- KNa2Cu2AgP2 (P-3m1, no. 164): r2SCAN K0 38 GPa
- ZrTi5N6 (C2/m): r2SCAN K0 284 GPa
- Rh4Pd2Be5 (Cmmm, no. 65): r2SCAN K0 198 GPa
- Sr2SiO4 (Pnma): r2SCAN K0 82 GPa
- KSc3SnS6 (P21/m, no. 11): r2SCAN+rVV10 K0 55 GPa
- diiron nitride (Fe2N) (Pnnm, no. 58): r2SCAN K0 169 GPa [expt.: Fe2N (ζ, Pbcn): bulk modulus = 162 GPa]
- Li2ThTe3 (Fddd, no. 70): r2SCAN K0 27 GPa
- KTl7U2O10 (Pm): r2SCAN K0 39 GPa
- aluminium chromate (Al2Cr3O12) (R-3, no. 148): r2SCAN K0 33 GPa
- ZrGa2Ge (I-4m2, no. 119): r2SCAN K0 107 GPa
- HfCdB (P-3m1, no. 164): r2SCAN+rVV10 K0 127 GPa
- B1 hafnium(IV) carbide: PBEsol K0 249 GPa [expt.: bulk modulus = 241 GPa (298 K)]
- ZrNi8InGa6 (P4/mmm, no. 123): r2SCAN+rVV10 K0 171 GPa
- Rh2Ti3Se7S (Cm, no. 8): r2SCAN K0 61 GPa
- BiMgSbO6 (P321, no. 150): r2SCAN+rVV10 K0 159 GPa
- cupric selenide (CuSe) (P63mc, no. 186): r2SCAN+rVV10 K0 79 GPa
- RbBa4Nb13O22 (I4mm, no. 107): r2SCAN K0 179 GPa
- Ta7Si5As6Se (P-4m2): r2SCAN K0 170 GPa
- Sc7Ni3Zn2 (C2/m): r2SCAN K0 90 GPa
- KLaCu2Sb2S6 (Pmn21, no. 31): r2SCAN+rVV10 K0 36 GPa
- BaNbTcO7 (R-3, no. 148): r2SCAN K0 67 GPa
- LaInS2 (P63/mmc, no. 194): r2SCAN+rVV10 K0 44 GPa
- HfNF (P4/mmm, no. 123): r2SCAN+rVV10 K0 209 GPa
- Pd2PtB (C2221, no. 20): r2SCAN K0 202 GPa
- RbAl7O2N6 (I-4m2): r2SCAN+rVV10 K0 160 GPa
- lanthanum oxycyanamide (La2O2(CN2)) (Cmce, no. 64): r2SCAN K0 106 GPa
- KTlZn2(BO3)2 (P-1, no. 2): r2SCAN K0 32 GPa
- Ce8ThC9 (I4/mmm, no. 139): r2SCAN K0 123 GPa
- MgBeAl2Si2N6 (P21): r2SCAN K0 144 GPa
- CsKCa6Si2As2 (P2/m, no. 10): r2SCAN K0 20 GPa
- Sc2Zr7N10 (Cmcm, no. 63): r2SCAN K0 240 GPa
- LuCoO3 (P63cm): r2SCAN+U K0 169 GPa